{"formula": "Li2Tl", "sg": "Cmcm", "case": "Cd_Tl, 1 of 12 replaced", "xc": "DFT-LDA", "remark": "doubtful: it includes the strain energy of another functional's geometry", "substitution energy E_sub [eV]": 0.24}
{"formula": "Cd4S3Te", "sg": "Cm", "case": "(010) surface, 4.2 Å film", "xc": "r²SCAN+rVV10", "theoretical band gap Eg [eV]": 2.71}